Computed values

When CuBiO2 (space group Immm, no. 71) (-0.75% equibiaxial strain in (010)) is calculated with vdW-DF-C09 (remark: doubtful), the hole effective mass (harmonic mean over directions) is 1.355 m_e.
When Sb4Se3S3 (space group Pmn2_1, no. 31) (under biaxial strain of -2.4% in the (010) plane, other dimensions fixed) is calculated with PBE+D3(BJ), the hole effective mass (harmonic mean over directions) is 1.149 m_e, the strain-induced change in total energy is 10.16 meV per atom and the mean in-plane stress (negative in compression) is -2.834 GPa.
We ran GGA-PBEsol on Sc2InAlN4 (space group Pmmm, no. 47) (at 5 GPa) and found that its hole effective mass (harmonic mean over directions) is 0.406 m_e.
When α-PbO2-type titanium dioxide (+1.6% [001] uniaxial strain, lateral dimensions fixed) is calculated with optB88-vdW, the hole effective mass (harmonic mean over directions) is 1.109 m_e, the strain-induced change in total energy is 2.994 meV per atom and the uniaxial stress σ (positive in tension) is 5.685 GPa. As measured, unstrained TiO2 (anatase, I41/amd) has a hole mass of 0.8 m_e (298 K).
When BeIn2P2S (space group P-6m2, no. 187) is calculated with revTPSS (remark: doubtful: the gap is so narrow that the bands may be inverted), the hole effective mass (harmonic mean over directions) is 0.357 m_e.
When HgZnSe2 (space group P3m1) is calculated with TASK, the hole effective mass (harmonic mean over directions) is 0.259 m_e.
We ran GGA-PBEsol on Ge2Y2Te5 (space group P-3m1, no. 164) and found that its hole effective mass (harmonic mean over directions) is 1.122 m_e.
When orthorhombic magnesium germanium nitride (-2.25% equibiaxial strain in (001)) is calculated with TPSS, the hole effective mass (harmonic mean over directions) is 0.603 m_e.
We ran GGA-PBEsol on Zn8S5Se3 (space group P3m1, no. 156) and found that its hole effective mass (harmonic mean over directions) is 0.391 m_e.
We ran GGA-PBEsol on lead metaniobate (space group R3, no. 146) and found that its hole effective mass (harmonic mean over directions) is 2.100 m_e.
We ran r²SCAN on CdZn2In2O6 (space group R3m) and found that its hole effective mass (harmonic mean over directions) is 1.334 m_e.
When SiGeN2O (space group P2_1, no. 4) is calculated with GGA-PBEsol (remark: doubtful), the hole effective mass (harmonic mean over directions) is 1.847 m_e.